Computed values

At the transition-state theory on rev-vdW-DF2//r²SCAN+rVV10 (no better than guessing on published processes) level, the initial uptake of bis(cyclopentadienyl)dimethylhafnium after the inhibitor acetylacetone (enol) (100 Pa; a layer with a one-molecule gap in each cell wherever it stays) on bare W(110) vs. amorphous Si₃N₄, NH₂ and NH densities 4.3 and 4.3 nm⁻² (precursor pressure of 10 Pa) (remark: this method missed its lab check on sticking probabilities; first steps on ideal surfaces, not a film's selectivity; one patch of a glass that a learned potential made; the limits are for a further step that takes 1 s or no time; the slab has a lower form; this approach missed its lab check on selectivity; uptake on W(110) is rough) shows a lower bound on log10(r_uptake on W(110) / r_uptake on Si₃N₄) at 250 °C of -3.7, a lower bound on log10(r_uptake on W(110) / r_uptake on Si₃N₄) at 350 °C of -5.3, a log10(uptake rate on W(110) / uptake rate on Si₃N₄) at 250 °C, upper limit of 9.0 and a log10(uptake rate on W(110) / uptake rate on Si₃N₄) at 350 °C, upper limit of 7.8.